Calculated properties

| Crystal | Theory | Remark | Thermochemical threshold at 0 K [eV] |
|---|---|---|---|
| the gas-phase ion-pair formation e⁻ + HfH2Cl2 → HfHCl2⁺ + H⁻ + e⁻ | r²SCAN-D4//ωB97X-D3(BJ) | not checked against measurements | 10.11 |
| electron-induced heterolytic cleavage of gas-phase NiH into the Ni cation and the H anion | ωB97M-V//ωB97X-D3(BJ) | not checked against measurements; the double hybrid and the other functionals disagree | 9.71 |